Formula; Theory; Remark; Thermochemical threshold at 0 K [eV]
the gas-phase dissociative electron attachment e⁻ + HfF3 → HfF2 + F⁻; PBE0-D3(BJ)//ωB97X-D3(BJ); "not checked against measurements; the spin-orbit correction may lower a closed shell slightly too much"; 3.53